Simulation summary

BaNi₂Sn₂O₇ (space group I4/mmm) by HSE06 (remark: not the ground state) => lowest zone-center optical phonon frequency (negative if imaginary) 103.1 cm-1
CdPbF6 (space group R-3), on the lattice of CdRhF6 by r2SCAN => mean NN distance 2.079 angstrom, average of the 6 shortest interatomic distances from the Pb site 2.062 angstrom